{"compound": "amorphous B45N38H17 at 2.415 g/cm³", "method": "r2SCAN+rVV10", "remark": "a learned potential made the glass", "modulus of elasticity [GPa]": 269, "CN_avg": 3.47, "average bond length d_avg [angstrom]": 1.520, "energy of formation ΔEf [eV per atom]": -0.685, "scalar pressure [GPa]": 4.9}
{"compound": "amorphous Ge32Sb30S38", "method": "r2SCAN with HSE06's shift", "remark": "a learned potential made the glass; this method failed a lab check: Tauc gap, between like materials", "calculated optical band gap (Tauc) [eV]": 0.649}
{"compound": "Se51Sb49 glass", "method": "r2SCAN meta-GGA", "remark": "a learned potential made the glass", "zero-frequency dielectric constant": 28.4}
{"compound": "Te29As28Se22Ge21 glass", "method": "r2SCAN+rVV10", "remark": "a learned potential made the glass", "mass density ρm [g/cc]": 4.918, "modulus of elasticity [GPa]": 20.4, "CN_avg": 2.70, "average bond length d_avg [angstrom]": 2.525, "energy of formation ΔEf [eV per atom]": 0.00140}
{"compound": "Si0.47N0.18H0.35 glass (density 2.247 g/cm³)", "method": "r2SCAN+rVV10", "remark": "a learned potential made the glass", "modulus of elasticity [GPa]": 96.5, "CN_avg": 3.74, "average bond length d_avg [angstrom]": 2.027, "energy of formation ΔEf [eV per atom]": -0.207, "scalar pressure [GPa]": 4.7}
{"compound": "Nb2O5-TeO2 glass (molar ratio 33.3:66.7)", "method": "r2SCAN meta-GGA", "remark": "a learned potential made the glass", "zero-frequency dielectric constant": 25.6}
{"compound": "non-crystalline Fe55B31W14", "method": "r2SCAN meta-GGA", "remark": "a learned potential made the glass", "mass density ρm [g/cc]": 9.538, "CN_avg": 11.6, "average bond length d_avg [angstrom]": 2.452, "energy of formation ΔEf [eV per atom]": 0.0585}
{"compound": "Al2O3-B2O3-SiO2 glass (molar ratio 47.1:21:31.9)", "method": "r2SCAN with HSE06's shift", "remark": "a learned potential made the glass", "calculated optical band gap (Tauc) [eV]": 6.35, "optical constant n at 633 nm": 1.597}
{"compound": "amorphous Ge59Zr22Bi19 oxide", "method": "r2SCAN with HSE06's shift", "remark": "a learned potential made the glass", "calculated optical band gap (Tauc) [eV]": 4.58, "optical constant n at 633 nm": 1.903}
{"compound": "amorphous Ge47Sn14S24Te15", "method": "r2SCAN+rVV10", "remark": "a learned potential made the glass", "mass density ρm [g/cc]": 4.913, "modulus of elasticity [GPa]": 41.7, "CN_avg": 3.24, "average bond length d_avg [angstrom]": 2.570, "energy of formation ΔEf [eV per atom]": -0.0748}
{"compound": "amorphous Ge32Sb29Te29Se10", "method": "r2SCAN with HSE06's shift", "remark": "a learned potential made the glass", "optical constant n at 1550 nm": 4.975}
{"compound": "amorphous Sn80Zr14Ge6 oxide", "method": "r2SCAN+rVV10", "remark": "a learned potential made the glass", "mass density ρm [g/cc]": 6.322, "modulus of elasticity [GPa]": 125, "average coordination number of the cations": 5.95, "average bond length d_avg [angstrom]": 2.074, "energy of formation ΔEf [eV per atom]": -1.99}
{"compound": "amorphous Nb37La32Zr31 oxide", "method": "r2SCAN meta-GGA", "remark": "a learned potential made the glass", "zero-frequency dielectric constant": 22.4}
{"compound": "amorphous Sb24Ge19Si14S43", "method": "r2SCAN+D3", "remark": "a learned potential made the glass", "per-atom formation energy [eV per atom]": -0.259}
{"compound": "ZrO2-TiO2 glass (39 mol% TiO2, balance ZrO2)", "method": "r2SCAN with HSE06's shift", "remark": "a learned potential made the glass", "calculated optical band gap (Tauc) [eV]": 4.30, "optical constant n at 633 nm": 2.279}
{"compound": "In2O3-ZnO-Al2O3 glass (molar ratio 71.2:19.8:9)", "method": "r2SCAN meta-GGA", "remark": "a learned potential made the glass", "zero-frequency dielectric constant": 16.2}